First-principles data

Task: estimate the DFT-LDA result for rhombohedral MgTe in R-3m (+1% equibiaxial strain in (0001)).
Answer: lowest q = 0 optical phonon frequency ν_opt (minus sign if imaginary) 63.54 cm-1

Q: What does DFT (PBEsol) give for rhombohedral Be2Mg3Se5 in R3m?
A: The lowest q = 0 optical phonon frequency ν_opt (minus sign if imaginary) is 27.55 cm-1, the one-third of the trace of the high-frequency dielectric tensor is 5.344, the n∞ (orientational average) is 2.312 and the optical birefringence (extraordinary minus ordinary) is -0.017.

Task: estimate the r2SCAN meta-GGA result for rhombohedral Pb3Zn2S2Se3 in R3m (at the lattice parameters of Pb3Sn2S2Se3).
Answer: lowest q = 0 optical phonon frequency ν_opt (minus sign if imaginary) -29.33 cm-1

Q: What does rVV10 give for rhombohedral Bi3InS6 in R3m?
A: The lowest q = 0 optical phonon frequency ν_opt (minus sign if imaginary) is 19.64 cm-1.

Task: estimate the PET-MAD-S 1.6 (machine-learned potential) result for monoclinic K2InCl5 in C2.
Answer: lowest q = 0 optical phonon frequency ν_opt (minus sign if imaginary) 50.10 cm-1

Q: What does HSE06 hybrid DFT give for tetragonal Zn2SSe in P-4m2 (at 3 GPa)?
A: The lowest q = 0 optical phonon frequency ν_opt (minus sign if imaginary) is 61.64 cm-1.

Q: What does HSE06 hybrid DFT give for tetragonal TiVPd2Si4 in P4/mmm?
A: The lowest q = 0 optical phonon frequency ν_opt (minus sign if imaginary) is 59.76 cm-1.

Q: What does DFT (PBEsol) give for tetragonal Cs3Ag2Cl2Br3 in I4/mmm (+2% uniaxial deformation along [110], cell otherwise fixed)?
A: The lowest q = 0 optical phonon frequency ν_opt (minus sign if imaginary) is 16.01 cm-1, the one-third of the trace of the high-frequency dielectric tensor is 3.200 and the n∞ (orientational average) is 1.789.

Task: estimate the r2SCAN meta-GGA result for tetragonal K2ScH5 in P4/mmm.
Answer: lowest q = 0 optical phonon frequency ν_opt (minus sign if imaginary) 66.36 cm-1, one-third of the trace of the high-frequency dielectric tensor 2.646, n∞ (orientational average) 1.627 and optical birefringence (extraordinary minus ordinary) 0.106

Q: What does r2SCAN meta-GGA give for hexagonal SrAg5 in P6/mmm (+3% equibiaxial strain in (11-20), other strain components zero)?
A: The lowest q = 0 optical phonon frequency ν_opt (minus sign if imaginary) is 41.89 cm-1.

Task: estimate the r2SCAN meta-GGA result for orthorhombic Rb2K3AgO2Te in Pmm2 (+2% equibiaxial strain in (100)).
Answer: lowest q = 0 optical phonon frequency ν_opt (minus sign if imaginary) 49.10 cm-1, one-third of the trace of the high-frequency dielectric tensor 3.193 and n∞ (orientational average) 1.787

Q: What does DFT (PBEsol) give for cubic CaYCuGa in F-43m?
A: The lowest q = 0 optical phonon frequency ν_opt (minus sign if imaginary) is 77.43 cm-1, the λe-ph is 0.689 and the electronic mean free path ℓ at 300 K is 3.209 nm.

Task: estimate the MACE-MPA-0+D3(BJ) (machine-learned potential) result for tetragonal Ba2LuAgO4 in P4/mmm.
Answer: lowest q = 0 optical phonon frequency ν_opt (minus sign if imaginary) 49.94 cm-1

Q: What does r2SCAN meta-GGA give for rhombohedral Ga4C3 in R-3m (+1.6% equibiaxial strain in (0001), other strain components zero)?
A: The lowest q = 0 optical phonon frequency ν_opt (minus sign if imaginary) is 95.71 cm-1.

Q: What does DFT (PBEsol) give for gamma′-Ni4N?
A: The lowest q = 0 optical phonon frequency ν_opt (minus sign if imaginary) is 129.6 cm-1.

Task: estimate the PET-OMat-S (machine-learned potential) result for In6P3AsSb2 in P3m1.
Answer: lowest q = 0 optical phonon frequency ν_opt (minus sign if imaginary) 23.44 cm-1